Cu4 Er3 Ge4 in #71 by r2SCAN, from the optical spectrum -> intraband plasma frequency 3.25 eV